DFT results

r²SCAN+rVV10 gives Ba6Ag2Ga (Fmmm) a geometric thickness of one layer (without vdW radii) of 3.85 Å, a bulk interlayer spacing of 7.63 Å and a min. interlayer contact length of 4.77 Å. r²SCAN+rVV10 gives trigonal La2Ir (#164) a geometric thickness of one layer (without vdW radii) of 2.91 Å, a layer strain upon isolation from the bulk of 0.7 %, a bulk interlayer spacing of 6.68 Å and a min. interlayer contact length of 4.43 Å. r²SCAN+rVV10 predicts that rhombohedral RaPb2P2 (#166) has a geometric thickness of one layer (without vdW radii) of 7.12 Å, a layer strain upon isolation from the bulk of -1.5 %, a bulk interlayer spacing of 9.70 Å and a min. interlayer contact length of 3.66 Å. r²SCAN+rVV10 predicts that rhombohedral Ba2RhCu2 (#166) has a geometric thickness of one layer (without vdW radii) of 4.95 Å, a layer strain upon isolation from the bulk of 0.6 %, a bulk interlayer spacing of 9.29 Å and a min. interlayer contact length of 4.24 Å. r²SCAN+rVV10 predicts that monoclinic C12H16Br2N2Na2O7S2 (#5) has a geometric thickness of one layer (without vdW radii) of 14.98 Å, a bulk interlayer spacing of 13.99 Å and a min. interlayer contact length of 1.96 Å. r²SCAN+rVV10 predicts that orthorhombic Nb2SiS10 (#18) has a geometric thickness of one layer (without vdW radii) of 8.35 Å, a bulk interlayer spacing of 7.05 Å and a min. interlayer contact length of 3.21 Å. r²SCAN+rVV10 predicts that monoclinic As2O3 (#4) (layer: kind 2 of 2) has a geometric thickness of one layer (without vdW radii) of 2.11 Å, a bulk interlayer spacing of 4.35 Å and a min. interlayer contact length of 2.77 Å. r²SCAN+rVV10 predicts that monoclinic Ge3As2P (#12) has a geometric thickness of one layer (without vdW radii) of 4.82 Å, a bulk interlayer spacing of 6.74 Å and a min. interlayer contact length of 3.50 Å. r²SCAN+U+rVV10 predicts that MnV2Br6 (C2/m) has a geometric thickness of one layer (without vdW radii) of 3.04 Å, a layer strain upon isolation from the bulk of 0.0 %, a bulk interlayer spacing of 6.23 Å and a min. interlayer contact length of 3.85 Å. r²SCAN+rVV10 predicts that monoclinic C14H16N2O6Zn (#14) has a geometric thickness of one layer (without vdW radii) of 6.77 Å, a bulk interlayer spacing of 5.53 Å and a min. interlayer contact length of 1.74 Å. r²SCAN+rVV10 gives NbOF3 (Aem2) a geometric thickness of one layer (without vdW radii) of 3.64 Å, a bulk interlayer spacing of 4.05 Å and a min. interlayer contact length of 2.68 Å. r²SCAN+rVV10 gives monoclinic PdPtTe (#12) a geometric thickness of one layer (without vdW radii) of 4.77 Å, a bulk interlayer spacing of 7.88 Å and a min. interlayer contact length of 4.02 Å. r²SCAN+rVV10 predicts that tetragonal Cu2CrSe4 (#121) has a geometric thickness of one layer (without vdW radii) of 2.78 Å, a layer strain upon isolation from the bulk of 0.0 %, a bulk interlayer spacing of 5.27 Å and a min. interlayer contact length of 3.67 Å. r²SCAN+rVV10 gives monoclinic MnAsS4 (#12) a geometric thickness of one layer (without vdW radii) of 2.73 Å, a layer strain upon isolation from the bulk of -0.2 %, a bulk interlayer spacing of 5.73 Å and a min. interlayer contact length of 3.60 Å. r²SCAN+rVV10 gives orthorhombic FeSe2 (#64) a geometric thickness of one layer (without vdW radii) of 2.77 Å, a bulk interlayer spacing of 5.77 Å and a min. interlayer contact length of 3.49 Å. r²SCAN+rVV10 predicts that triclinic SrH4P2O6 (#2) has a geometric thickness of one layer (without vdW radii) of 8.03 Å, a bulk interlayer spacing of 7.36 Å and a min. interlayer contact length of 1.72 Å. r²SCAN+rVV10 predicts that tetragonal LaBiOS2 (#129) has a geometric thickness of one layer (without vdW radii) of 10.78 Å, a layer strain upon isolation from the bulk of -0.2 %, a bulk interlayer spacing of 13.98 Å and a min. interlayer contact length of 3.36 Å. r²SCAN+rVV10 predicts that orthorhombic SnSe (#63) has a geometric thickness of one layer (without vdW radii) of 2.85 Å, a bulk interlayer spacing of 5.89 Å and a min. interlayer contact length of 3.63 Å. r²SCAN+rVV10 gives orthorhombic MoO3 (#63) a geometric thickness of one layer (without vdW radii) of 6.34 Å, a bulk interlayer spacing of 7.04 Å and a min. interlayer contact length of 2.74 Å. r²SCAN+rVV10 predicts that monoclinic Ni3PdTe8 (#12) has a geometric thickness of one layer (without vdW radii) of 2.77 Å, a bulk interlayer spacing of 5.82 Å and a min. interlayer contact length of 3.71 Å. r²SCAN+rVV10 predicts that tetragonal TmOI (#129) has a geometric thickness of one layer (without vdW radii) of 5.90 Å, a layer strain upon isolation from the bulk of 0.0 %, a bulk interlayer spacing of 9.16 Å and a min. interlayer contact length of 4.26 Å. r²SCAN+rVV10 gives trigonal NiGa2Se4 (#164) a geometric thickness of one layer (without vdW radii) of 9.40 Å, a layer strain upon isolation from the bulk of 0.0 %, a bulk interlayer spacing of 12.69 Å and a min. interlayer contact length of 3.95 Å. r²SCAN+rVV10 gives triclinic C16H11Cl4CsO6 (#2) a geometric thickness of one layer (without vdW radii) of 14.14 Å, a bulk interlayer spacing of 14.50 Å and a min. interlayer contact length of 2.72 Å. r²SCAN+rVV10 gives monoclinic CrO2F2 (#14) a geometric thickness of one layer (without vdW radii) of 4.58 Å, a bulk interlayer spacing of 5.71 Å and a min. interlayer contact length of 2.88 Å.